Simulation summary

crystal & space group & case & theory & remark & result \\
\hline
the gas-phase dissociative electron attachment e⁻ + MoBr(CO) → Mo(CO)⁻ + Br & - & - & PBE0-D3(BJ)//ωB97X-D3(BJ) & not checked against measurements; a ground state's spin is unsure & thermochemical threshold energy at 0 K 3.43 eV \\
bilayer WS$_{2}$ (0° twist, sliding from AbA BcB to AbA CaC) & - & -1% in-plane biaxial strain, sites labeled bottom to top, uppercase for anions and lowercase for cations & r²SCAN+rVV10 & not checked against measurements & energy of a shear domain wall (Frenkel-Kontorova model) 0.973 eV/nm; energy of a tensile domain wall (Frenkel-Kontorova model) 1.558 eV/nm; width of a tensile domain wall (Frenkel-Kontorova model) 7.53 nm \\
Ru(0001), with a full layer of H in fcc hollows & - & P atom (bonded to 3 H, and to Ru of the surface) of intact adsorbed PH3, coverage 0.99 per nm² & PBEsol ΔSCF on r²SCAN+rVV10 geometries & not checked against measurements & core-level P 2p3/2 binding-energy shift (relative to P bonded to 3 H in gaseous PH3, after adding the adsorbate-free surface's work function) -1.01 eV \\
the gas-phase dissociation Hf(NMe2)(OH)3⁺ → Hf(OH)3⁺ + NMe2 & - & - & ωB97M-V//ωB97X-D3(BJ) & not checked against measurements & dissociation energy at 0 K 2.93 eV \\
a-SiO$_{2}$ with a surface OH coverage of 4.1 per nm² & - & inhibitor layer of 1,2,4-triazole (bound by triazole + OH* → C2H2N3* + H2O), supercell area of 1.45 nm² & HSE06-D3(BJ)//r²SCAN+rVV10 & r2SCAN+rVV10 missed its lab check on layers' densities and losses; one patch of a glass that a learned potential made; the slab has a lower form; this layer may not form & reaction energy per added molecule (from 0 to 0.7 per nm²) 0.02 eV; reaction energy per added molecule (from 0.7 to 1.4 per nm²) 0.60 eV; reaction energy per added molecule (from 1.4 to 2.1 per nm²) 0.26 eV; reaction energy per added molecule (from 2.1 to 2.8 per nm²) 0.63 eV \\
monoclinic HfO2 & P21/c & vacancy of O next to a vacancy of O, charge -3, spin 1/2, on the O site with 4 Hf at a mean 2.20 Å and the O site with 4 Hf at a mean 2.20 Å, about Ci symmetry, nucleus: Hf with 5 O at 2.09 to 2.38 Å, 3.17 Å from the atom with the most spin, mean of 2 alike & HSE06 hybrid DFT & hardly checked against measurements for such a metal; the orbital term is left out, and may be large; the isotropic part lacks core polarization & principal ¹⁷⁷Hf hyperfine value (smallest in size) 42.2 MHz; principal ¹⁷⁷Hf hyperfine value (middle in size) 52.8 MHz; principal ¹⁷⁷Hf hyperfine value (largest in size) 57.5 MHz \\
the reaction SiCl2I* → SiClI* + Cl* on Ru/Si-terminated CsCl-type RuSi(110) & - & - & harmonic transition-state theory on optB88-vdW//rev-vdW-DF2 & the same calculation in rev-vdW-DF2 missed its lab check on barriers; the saddle has no imaginary mode on a rigid slab & log10 of the forward rate constant in s⁻¹ (200 °C) 4.2; log10 of the forward rate constant in s⁻¹ (300 °C) 5.7; log10 of the forward rate constant in s⁻¹ (400 °C) 6.8; log10 of the backward rate constant in s⁻¹ (300 °C, per site at unit coverages) 11.2 \\
C & Fd-3m & Ni on C's site, net spin 1 μB at charge +1 and 2 μB at charge 0 & DD-r²SCAN & the spin is unsure; from an extrapolated curve; such barriers missed their lab check, and real ones can be far lower & classical capture barrier from the configuration-coordinate curves (hole capture at charge 0) 2.21 eV \\